DFT results

cubic trinickel silicide [Pm-3m], hafnium diffusing by the vacancy mechanism, starting from Hf on Ni's site and a vacancy of Ni, whose lowest pair has Hf moved to Si's site | r2SCAN meta-GGA (remark: not checked against measurements; the host rearranges differently round the pair and the lone vacancy) | solute-vacancy binding energy (positive if they attract) 0.61 eV
amorphous InGaZnO4 of low density (5.53 g/cm³), O atom (bonded to 1 In, 1 Ga and 2 Zn; 3.89 Å from the defect) at interstitial H (charge +1; as a hydroxyl; nearest metals Ga at 2.3 Å, Zn at 2.3 Å, Zn at 2.7 Å, Ga at 2.8 Å and In at 3.0 Å) | r2SCAN meta-GGA (remark: not checked against measurements; a learned potential made the glass; without the cell's charged background, about 0.2 eV higher per unit of positive charge; with the core hole its sign may differ) | initial-state O 1s binding-energy shift (relative to its element's mean in the defect-free film) 0.58 eV | initial-state O 1s binding-energy shift (relative to the same atom without the defect) 0.50 eV